We ran DFT (PBEsol) on (La, V) co-doped monoclinic HfO2 (P21/c) with 6.25% La and 6.25% V on the cation sites (stress-free, one quasi-random Hf28La2V2O64 cell) (remark: not checked against measurements) and found that its orientationally averaged ε_∞ is 5.21.

We ran DFT-LDA on (Ca, Ta) co-doped monoclinic ZrO2 (P21/c) with 6.25% Ca and 12.5% Ta on the cation sites (stress-free, one quasi-random Zr26Ta4Ca2O64 cell) (remark: not checked against measurements) and found that its orientationally averaged ε_∞ is 5.31.

We ran r²SCAN+rVV10 on Na-doped tetragonal (P42/nmc) HfO2 with Na on 6.25% of cation sites and compensating vacancies on 4.69% of O sites (stress-free, one quasi-random Hf30Na2O61 cell) (remark: not checked against measurements; the tetragonal cell is distorted, and is tetragonal only on average) and found that its orientationally averaged ε_∞ is 4.56.

We ran HSE06 hybrid DFT on tetragonal (P42/nmc) HfO2 with Y on 12.5% of the cation sites and W on 6.25% of the cation sites (stress-free, one quasi-random Hf26Y4W2O64 cell) (remark: not checked against measurements; the tetragonal cell is distorted, and is tetragonal only on average) and found that its orientationally averaged ε_∞ is 4.44.